Within r2SCAN on HSE06 geometries, F on O's site next to F on O's site in rutile TiO2 [P42/mnm] (charge +1, spin 1/2, about C1 symmetry, nucleus: Ti with 6 O at 2.01 to 2.04 Å, with the most spin) (remark: hardly checked against measurements for such a metal; this charge is never the stable one; the orbital term is left out, and may be large; in a test radical the isotropic part was over 25% off the all-electron value) is found to have a dipolar hyperfine constant T for ⁴⁷Ti (A∥ = a_iso + 2T) of 8.09 MHz.

The point defect Ti_C in cubic diamond (C) (charge +1, spin 1/2, about C1 symmetry, nucleus: Ti with 12 C at 1.81 to 2.61 Å, part of the defect and with the most spin) was studied in HSE06 (remark: transition-metal guests' couplings missed their lab check; the orbital term is left out, and may be large), where its dipolar hyperfine constant T for ⁴⁷Ti (A∥ = a_iso + 2T) equals -7.47 MHz.

Within HSE06, the Ba_Hf–Ti_Hf center in monoclinic HfO2 [P21/c] (charge -3, spin 1/2, about C1 symmetry, nucleus: Ti with 6 O at 1.83 to 2.24 Å, part of the defect and with the most spin) (remark: transition-metal guests' couplings missed their lab check; the orbital term is left out, and may be large) is found to have a dipolar hyperfine constant T for ⁴⁷Ti (A∥ = a_iso + 2T) of 17.7 MHz.

Within r2SCAN on HSE06 geometries, the Al_Ga–Ti_Ga center in monoclinic Ga2O3 (charge 0, spin 1/2, on the Ga site with 6 O at a mean 2.00 Å and the Ga site with 6 O at a mean 2.00 Å, about C1 symmetry, nucleus: Ti with 6 O at 1.96 to 2.15 Å, part of the defect and with the most spin) (remark: transition-metal guests' couplings missed their lab check; the orbital term is left out, and may be large; in a test radical the isotropic part was over 25% off the all-electron value) is found to have a dipolar hyperfine constant T for ⁴⁷Ti (A∥ = a_iso + 2T) of 15.7 MHz.

The point defect Re_Ti in tetragonal SrTiO3 [I4/mcm] (charge 0, spin 3/2, about C4h symmetry, nucleus: Ti with 6 O at 1.93 to 1.96 Å, 3.92 Å from the atom with the most spin, mean of 6 alike) was studied in HSE06 (remark: hardly checked against measurements for such a metal; some of the distortion may be the host's own; the orbital term is left out, and may be large), where its dipolar hyperfine constant T for ⁴⁷Ti (A∥ = a_iso + 2T) equals -0.12 MHz.

Within PBEsol on HSE06 geometries, the point defect Ti_i in cubic GaAs (charge +2, spin 1, about C3v symmetry, nucleus: Ti with 4 Ga at 2.66 to 2.71 Å and 6 As at 2.79 to 2.87 Å, part of the defect and with the most spin) (remark: transition-metal guests' couplings missed their lab check; the orbital term is left out, and may be large) is found to have a dipolar hyperfine constant T for ⁴⁷Ti (A∥ = a_iso + 2T) of 3.50 MHz.

Within HSE06, the Hf_Zr–Ti_Zr center in m-ZrO2 (charge -1, spin 1/2, about C1 symmetry, nucleus: Ti with 7 O at 2.03 to 2.34 Å, part of the defect and with the most spin) (remark: transition-metal guests' couplings missed their lab check; the orbital term is left out, and may be large) is found to have a dipolar hyperfine constant T for ⁴⁷Ti (A∥ = a_iso + 2T) of 16.5 MHz.